Computed values

HSE run on ReSi18N30H11 (space group P1) finished: calculated electronic band gap = 1.71 eV